With r2SCAN+rVV10, we obtain for the (010) surface plane of Cs2BaCd2O4 [C2/m, #12] (7.9 Å film) (remark: doubtful: it includes the strain energy of another functional's geometry) a specific surface energy of 0.59 J m⁻².
Calculations on Hf_W (site 2 of 2) in W4Mo3C7 [P-6m2, #187] (25% Hf) with WC yield a near-Fermi-level density of states (DOS, window half-width ≈ 0.4 eV) of 0.331 states/eV per atom.
With SevenNet-0 (machine-learned potential), we obtain for Pb_Mg in MgAg2Zn [Fm-3m, #225] (1 in 8) an energy of substitution of 1.24 eV.
With BEEF-vdW, we obtain for the (100) surface of Y4ZnGa3 [Imm2] (6.0 Å film) a near-Fermi-level density of states (DOS, window half-width ≈ 0.2 eV) of 1.218 states/eV per atom.
Calculations on Ca2Ir3PtSi4 [C222, #21] with SCAN+rVV10 yield a near-Fermi-level density of states (DOS, window half-width ≈ 0.4 eV) of 0.428 states/eV per atom.
Calculations on Cr2B [I4/mcm, #140] with r2SCAN-L yield a near-Fermi-level density of states (DOS, window half-width ≈ 0.4 eV) of 0.826 states/eV per atom.
Calculations on Au_Cu in CaCu3Ir4O12 [Im-3, #204] (1 in 6) with DFT-r2SCAN yield a near-Fermi-level density of states (DOS, window half-width ≈ 0.4 eV) of 0.595 states/eV per atom.
Calculations on Sc6Ag5Bi [C2/m, #12] with DFT-r2SCAN yield a near-Fermi-level density of states (DOS, window half-width ≈ 0.4 eV) of 0.885 states/eV per atom.
Calculations on the (100) surface plane of AgPS [Pnma, #62] (17.7 Å film) with SevenNet-0 (machine-learned potential) yield a specific surface energy of 0.15 J m⁻².
With DFT-PBEsol, we obtain for Cu_Rh in RhPd6Ni [P4/mmm, #123] (1 in 4) a near-Fermi-level density of states (DOS, window half-width ≈ 0.4 eV) of 1.582 states/eV per atom, a spin polarization near E_F of -23.32 %, a total spin moment m_s of the cell of 11.54 Bohr magnetons and a largest on-site spin moment of 0.918 Bohr magnetons.
With DFT-r2SCAN, we obtain for Cl_Te in a sheet of Sc2PTe2 (7.14% Cl) an electron work function of 5.68 eV.
Calculations on the (11-20) surface plane of AgRu [R-3m, #166] (9.5 Å film) with vdW-DF3-opt1 yield an electron work function of 4.62 eV.
With DFT-PBEsol, we obtain for the (11-20) surface plane of Li3AcBi2 [P-3m1, #164] (4.8 Å film) a VBM depth below vacuum of 3.71 eV.
With r2SCAN+D3(BJ), we obtain for the (001) surface of NbSn [Cmcm] (17.7 Å film) a specific surface energy of 2.24 J m⁻².
With BEEF-vdW, we obtain for the (110) surface plane of full-Heusler ZrNi2Ga (10.7 Å film) a near-Fermi-level density of states (DOS, window half-width ≈ 0.2 eV) of 0.674 states/eV per atom.
With MACE-MPA-0 (machine-learned potential), we obtain for a neutral C interstitial in MnFeCoNi [I-4m2] (32-atom cell, from the pure elements) a defect formation energy of 0.53 eV.